First-principles data

At the mBJ level, LiSrBi (space group P63/mmc) shows an optical absorption threshold at 10 per micron of 2.057 eV, a reflectance at 589 nm of 38.58 %, a real refractive index (589 nm) of 4.206, an extinction coefficient at 589 nm of 0.538, a real refractive index (193 nm) of 0.703 and an extinction coefficient at 193 nm of 1.766.

According to LAK, Ca2MgSe3 (space group Immm) has an optical absorption threshold at 10 per micron of 4.154 eV, a reflectance at 589 nm of 16.92 %, a real refractive index (589 nm) of 2.397, an extinction coefficient at 589 nm of 0.000, a real refractive index (193 nm) of 2.612 and an extinction coefficient at 193 nm of 1.800.

According to GW (G0W0@HSE06), Rb2NaScCl6 (space group Fm-3m) has an optical absorption threshold at 10 per micron of 8.142 eV, a reflectance at 589 nm of 5.057 %, a real refractive index (589 nm) of 1.580, an extinction coefficient at 589 nm of 0.000, a real refractive index (193 nm) of 1.741 and an extinction coefficient at 193 nm of 0.000.

At the HSE06 level, Sr2HfS4 (space group I4/mmm) shows an optical absorption threshold at 10 per micron of 2.971 eV, a reflectance at 589 nm of 20.62 %, a real refractive index (589 nm) of 2.663, an extinction coefficient at 589 nm of 0.036, a real refractive index (193 nm) of 2.224 and an extinction coefficient at 193 nm of 1.122.